* theta-aluminum oxide [C2/m], uniaxially strained by +3.6% along [100]: DFT (PBEsol) electron effective mass 0.37 electron masses
* orthorhombic NbCs$_3$O$_4$ [Imm2], ε$_{biax}$ = +1.5% in the (001) plane: mBJ electron effective mass 0.65 electron masses
* orthorhombic Au$_2$TlRbI$_4$ [I222]: DFT-LDA (remark: doubtful) electron effective mass 0.64 electron masses
* hexagonal scandium fluoride [P6$_3$/mmc], at the lattice parameters of YF$_3$: WC (remark: doubtful) electron effective mass 4.45 electron masses